Simulation summary

chalcopyrite silver gallium selenide, neutral vacant Ga site, in the gallium-rich limit / DFT-r2SCAN / defect formation energy 3.9 eV
ZnTi3N2 [P63/mmc], neutral Zn vacancy, Zn-rich / DFT-r2SCAN / defect formation energy 2.4 eV
trigonal LuZr₂N₃ [P3̄m1, #164], neutral vacant N site, in the nitrogen-rich limit / DFT-r2SCAN / defect formation energy 3.8 eV
rhombohedral BaHf₄Se₈ [R3̄m, #166], neutral vacant Se site, in the selenium-rich limit / r2SCAN+rVV10 / defect formation energy 4.1 eV
rock-salt hafnium nitride [Fm3̄m, #225], neutral vacant Hf site, in the hafnium-rich limit / DFT-r2SCAN / defect formation energy 1.2 eV
cubic PtZn₂Al [F4̄3m, #216], neutral vacant Zn site, in the zinc-rich limit / DFT-r2SCAN / defect formation energy -1.7 eV
SrSc2O4 [Cmcm], neutral O vacancy, O-rich / DFT-r2SCAN / defect formation energy 6.8 eV
tetragonal LaRh₂Ge₂ [I4/mmm, #139], neutral vacant La site, in the lanthanum-rich limit / DFT-r2SCAN / defect formation energy 3.9 eV
Li3Ni4SbO8 [C2/m], neutral O vacancy, O-rich / r2SCAN+U / defect formation energy 3.9 eV
LaPd3In2 [P6/mmm], neutral Pd vacancy, Pd-rich / DFT-r2SCAN / defect formation energy 1.3 eV
cubic FePdSb₆ [Pn3̄, #201], neutral vacant Fe site, in the iron-rich limit / DFT-r2SCAN / defect formation energy 1.6 eV
PtAsS [P213], neutral Pt vacancy, Pt-rich / DFT-r2SCAN / defect formation energy 0.9 eV
Na2Cu2ThTe4 [C2/m], neutral Cu vacancy, Cu-rich / DFT-r2SCAN / defect formation energy 0.2 eV